{"compound": "tetragonal CsKMg2Sb2", "space_group": "P4mm", "system": "neutral Cu at an interstitial site (Cu_i), 24-atom cell, from the pure elements", "method": "r²SCAN", "defect formation energy [eV]": 2.1}
{"compound": "rhombohedral C5MoTi2Zr2", "space_group": "R3m", "system": "neutral Zr antisite on the Ti site (Zr_Ti) (site 2 of 2), 40-atom cell, from the pure elements", "method": "r²SCAN", "defect formation energy [eV]": 0.0}
{"compound": "tetragonal GeNbSi3W", "space_group": "P4mm", "system": "neutral W antisite on the Nb site (W_Nb), 24-atom cell, from the pure elements", "method": "GGA-PBEsol", "defect formation energy [eV]": 0.6}
{"compound": "Ba2Ag3ZnAl4", "space_group": "P-4m2", "system": "neutral Ba vacancy, 40-atom cell, from the pure elements", "method": "GGA-PBEsol", "defect formation energy [eV]": 3.2}
{"compound": "trigonal Hg3S5Se3Zn5", "space_group": "P3m1", "system": "neutral vacant Hg site (Va_Hg) (site 3 of 3), 48-atom cell, from the pure elements", "method": "r²SCAN", "defect formation energy [eV]": 1.2}
{"compound": "rhombohedral Al4CoIrNi2", "space_group": "R-3m", "system": "neutral vacant Ir site (Va_Ir), 32-atom cell, from the pure elements", "method": "HSE", "remark": "doubtful: it includes the strain energy of another functional's geometry", "defect formation energy [eV]": 2.2}
{"compound": "Hf3PtS8", "system": "neutral S vacancy (site 2 of 4) in a sheet, 36-atom cell, from the pure elements", "method": "DFT-LDA", "remark": "doubtful: it includes the strain energy of another functional's geometry", "defect formation energy [eV]": 3.1}
{"compound": "Li2SrAsH", "space_group": "Cmcm", "system": "neutral H vacancy, 40-atom cell, from the pure elements", "method": "r2SCAN+rVV10", "remark": "doubtful: it includes the strain energy of another functional's geometry", "defect formation energy [eV]": 1.2}
{"compound": "tetragonal AlPt2Ti", "space_group": "P4/mmm", "system": "neutral vacant Ti site (Va_Ti), under -1% of biaxial strain in the (001) plane, 48-atom cell, from the pure elements", "method": "PET-MAD-S 1.6 (machine-learned potential)", "defect formation energy [eV]": 2.0}
{"compound": "tetragonal Co8Rh", "space_group": "I4/mmm", "system": "neutral Rh antisite on the Co site (Rh_Co) (next to 11 Co and 1 Rh), 27-atom cell, Rh-rich", "method": "MACE-MPA-0 (machine-learned potential)", "defect formation energy [eV]": 0.3}
{"compound": "Mg6CuGa2", "space_group": "P-62m", "system": "neutral Ga vacancy, 27-atom cell, from the pure elements", "method": "GGA-PBEsol", "remark": "doubtful", "defect formation energy [eV]": 0.9}
{"compound": "orthorhombic Cr2MnO8W", "space_group": "Cmmm", "system": "neutral vacant Cr site (Va_Cr), 24-atom cell, from the pure elements", "method": "GGA-PBEsol", "remark": "not the ground state", "defect formation energy [eV]": 4.5}
{"compound": "cubic AlCuGe", "space_group": "F-43m", "system": "neutral Cu antisite on the Al site (Cu_Al), 24-atom cell, from the pure elements", "method": "HSE", "remark": "doubtful: it includes the strain energy of another functional's geometry", "defect formation energy [eV]": 0.3}
{"compound": "Ti2Sn3SSe9", "space_group": "P1", "system": "neutral Sn vacancy (site 2 of 3), 30-atom cell, from the pure elements", "method": "PET-MAD-S 1.6 (machine-learned potential)", "remark": "doubtful: it includes the strain energy of another functional's geometry", "defect formation energy [eV]": 3.7}
{"compound": "rhombohedral Bi2PtSe", "space_group": "R-3m", "system": "neutral vacant Bi site (Va_Bi), 28-atom cell, from the pure elements", "method": "PET-OMat-S (machine-learned potential)", "defect formation energy [eV]": 1.6}
{"compound": "trigonal Al9Cu2Ni2Pt2", "space_group": "P-3m1", "system": "neutral vacant Ni site (Va_Ni), 45-atom cell, from the pure elements", "method": "GGA-PBEsol", "defect formation energy [eV]": 2.2}
{"compound": "SeTeZr", "system": "neutral vacant Se site (Va_Se) in a sheet, 36-atom cell, from the pure elements", "method": "DFT-LDA", "remark": "doubtful: it includes the strain energy of another functional's geometry", "defect formation energy [eV]": 2.7}
{"compound": "monoclinic CN4NbZr4", "space_group": "Cm", "system": "neutral vacant Zr site (Va_Zr) (site 1 of 4), 30-atom cell, from the pure elements", "method": "r²SCAN", "defect formation energy [eV]": 3.0}
{"compound": "monoclinic As3Ga2In2P", "space_group": "C2", "system": "neutral vacant Ga site (Va_Ga), 32-atom cell, from the pure elements", "method": "HSE", "remark": "doubtful: it includes the strain energy of another functional's geometry", "defect formation energy [eV]": 4.5}
{"compound": "monoclinic Cu2O4SnZn", "space_group": "C2/m", "system": "neutral vacant Sn site (Va_Sn), 32-atom cell, from the pure elements", "method": "r²SCAN", "remark": "doubtful", "defect formation energy [eV]": 6.6}
{"compound": "InGa4AlSb6", "space_group": "P2", "system": "neutral In-on-Ga antisite (site 2 of 2), 24-atom cell, from the pure elements", "method": "r²SCAN", "defect formation energy [eV]": 0.1}
{"compound": "tetragonal Al5Rh4Ti", "space_group": "P4/mmm", "system": "neutral vacant Ti site (Va_Ti), 40-atom cell, from the pure elements", "method": "OFR2", "remark": "doubtful: it includes the strain energy of another functional's geometry", "defect formation energy [eV]": 2.1}
{"compound": "monoclinic mercuric molybdate", "space_group": "C2/c", "system": "neutral vacant Hg site (Va_Hg), 24-atom cell, from the pure elements", "method": "GGA-PBEsol", "defect formation energy [eV]": 3.6}
{"compound": "cubic CaIr4Y", "space_group": "F-43m", "system": "neutral H at an interstitial site (H_i), 24-atom cell, from the pure elements", "method": "GGA-PBEsol", "defect formation energy [eV]": 0.1}
{"compound": "monoclinic Pd2Se3SnTe3", "space_group": "Cm", "system": "neutral H at an interstitial site (H_i), 27-atom cell, from the pure elements", "method": "GGA-PBEsol", "defect formation energy [eV]": 0.4}
{"compound": "monoclinic As2Ga4InSb3", "space_group": "Cm", "system": "neutral vacant Sb site (Va_Sb) (next to 4 Ga), 30-atom cell, from the pure elements", "method": "r2SCAN-L", "remark": "doubtful: it includes the strain energy of another functional's geometry", "defect formation energy [eV]": 3.0}
{"compound": "orthorhombic CoPSc", "space_group": "Pnma", "system": "neutral H at an interstitial site (H_i), 24-atom cell, from the pure elements", "method": "DFT-LDA", "remark": "doubtful: it includes the strain energy of another functional's geometry", "defect formation energy [eV]": -0.3}
{"compound": "Ba4LaSn3O12", "space_group": "Im-3m", "system": "neutral Ar interstitial, 40-atom cell, from the pure elements", "method": "GGA-PBEsol", "defect formation energy [eV]": 4.5}
{"compound": "SnGe2Te3", "space_group": "P3m1", "system": "neutral Ge vacancy (site 1 of 2), 24-atom cell, from the pure elements", "method": "GGA-PBEsol", "remark": "doubtful: it includes the strain energy of another functional's geometry", "defect formation energy [eV]": 0.6}
{"compound": "monoclinic AsGa6N3P2", "space_group": "Pm", "system": "neutral vacant N site (Va_N) (site 2 of 3), 24-atom cell, from the pure elements", "method": "r2SCAN+D3(BJ)", "defect formation energy [eV]": 2.7}
{"compound": "triclinic AsGa4In3Sb6", "space_group": "P1", "system": "neutral Ga antisite on the In site (Ga_In) (site 3 of 3), 28-atom cell, from the pure elements", "method": "GGA-PBEsol", "defect formation energy [eV]": -0.1}
{"compound": "monoclinic In4S3Se3", "space_group": "Cm", "system": "neutral vacant In site (Va_In) (site 3 of 4), 30-atom cell, from the pure elements", "method": "HSE", "defect formation energy [eV]": 4.3}